{"compound": "CsScCdI6", "space_group": "P312, trigonal", "method": "DD-r2SCANH", "calculated band gap [eV]": 4.39}
{"compound": "hawleyite (CdS)", "method": "mTASK", "calculated band gap [eV]": 2.91, "measured": "band gap = 2.4 eV (sphalerite)"}